Crystal	System	Functional	Remark	Result
thiophene adsorbed on bare CoSi2(111), ending in a Si-Co-Si trilayer	coverage 0.91 per nm², intact	rev-vdW-DF2	-	shortest interfacial S-Co bond, adsorbate S to substrate Co 2.25 Å
EtSH adsorbed on bare Co(0001)	coverage 1.19 per nm², intact	r2SCAN+rVV10	at best metastable, as a reacted form is lower in r2SCAN+rVV10	shortest interfacial S-Co bond, adsorbate S to substrate Co 2.19 Å; largest S-C bond length change upon adsorption 0.018 Å; largest S-H bond length change upon adsorption 0.018 Å